Computed values

[LDA] ordered Sn0.25Si0.75C (P3m1): formation energy per atom = 0.14 eV/atom